DFT results

Calculations on Ni on the Al site at the coincidence interface between NiAl(110) and Si-terminated 3C-SiC(111) (most stable configuration, interfacial area of 1.16 nm² per antisite, 10:14 surface-cell matching, rotated 10.9°, strains of 1.4% and -0.6% applied to SiC) with r2SCAN (remark: an idealized interface, with no sites tried inside the SiC) yield a shortest Ni-Si distance from the antisite atom of 2.36 Å, a shortest Ni-Ni distance from the antisite atom of 2.48 Å, a shortest Ni-Al distance from the antisite atom of 2.51 Å, a shortest Ni-C distance from the antisite atom of 3.12 Å, a Bader charge of the Ni antisite atom of -0.49 e and a Hirshfeld magnetic moment of the Ni antisite atom of 0.00 μB.
Calculations on wurtzite Ga0.75Sc0.25N doped with 12.5% Gd on the cation sites (zero stress, one Ga30Sc12Gd6N48 SQS supercell, coherent switching path through the planar layered-hexagonal structure) with LDA yield a spontaneous polarization (half the charge switched along c) of 109.1 μC/cm².
Calculations on the reaction Sc* + 3 F* + 2 HCl(g) → Sc vacancy + ScFCl2(g) + 2 HF(g) at a top Sc atom (originally bonded to 5 F) on ScF3(100) at its fivefold site (1.62 nm² cell) with RPBE//r2SCAN+rVV10 (remark: r2SCAN+rVV10 missed its lab check on which materials etch; the vacancy's form may be peculiar to r2SCAN+rVV10) yield an overall reaction energy per atom removed of 4.95 eV.
With PBEsol, we obtain for layered hexagonal (held flat) AlN with Sc on 33.3% of the cation sites (clamped to the wurtzite phase's (0001) plane at +2% biaxial strain, one quasi-random Al32Sc16N48 cell) (remark: not checked against measurements) an energy relative to the wurtzite film of 76.2 meV per formula unit.
With r2SCAN+rVV10, we obtain for SiHMe3 adsorbed on bare Si0.5Ge0.5(100), with buckled dimers (p(2×2)) (coverage 0.82 per nm², intact) (remark: one random arrangement of the alloy) a net Bader charge on the adsorbate of -0.01 e and a vacuum level shift on adsorption of -0.93 eV.
Calculations on the gas-phase reaction Ti(OMe)3(SMe) → Ti(OMe)3 + SMe with ωB97M-V//PBE0-D3(BJ) (remark: not checked against measurements) yield a bond dissociation enthalpy at 298 K of 264.3 kJ/mol, a Gibbs energy of reaction at 298 K and 1 bar of 207 kJ/mol, a Gibbs energy of reaction at 500 K and 1 bar of 165 kJ/mol and a Gibbs energy of reaction at 700 K and 1 bar of 123 kJ/mol.
Calculations on the reaction HfCp(OMe)3 → C8H13HfO3* + H* (by C-H scission; HfCp(OMe)3 = (cyclopentadienyl)trimethoxohafnium) at a full inhibitor layer of acetic acid (bound by AcOH → C2H3O2* + ½ H2; 7.6 per nm²), less one molecule per cell, on bare Ru(0001) (1.57 nm² cell, gas at 10 Pa) with transition-state theory on rev-vdW-DF2//r2SCAN+rVV10 (remark: not checked against measurements; with estimated vibrations) yield a Arrhenius activation energy of the reaction from the adsorbed state (250 °C) of 1.48 eV, a log10 of the rate constant of the reaction from the adsorbed state in s⁻¹ (250 °C) of -5.9, a log10 of the reverse rate constant in s⁻¹ (250 °C) of 10.5 and a log10 of the reaction probability per collision (250 °C) of -19.1.
With PBE0-D3(BJ)//ωB97X-D3(BJ), we obtain for dissociative electron attachment to gas-phase MnS yielding S⁻ and Mn (remark: not checked against measurements) a thermochemical threshold energy at 0 K of 1.16 eV.